Computed values

Crystal	Space group	Case	Theory	Result
GaCu₂AuS₄	I4̄2m, no. 121	-2% biaxial strain in the (001) plane	DFT-HSE06	computed band gap 0.00 eV
ZnAsP	P3m1, no. 156	-	DFT-r2SCAN	density 5.451 g/cm³; mean distance to the nearest neighbour 2.521 Å; lattice constant a 3.537 Å; lattice constant c 4.815 Å; mean distance from the As site to its 6 nearest neighbours 2.615 Å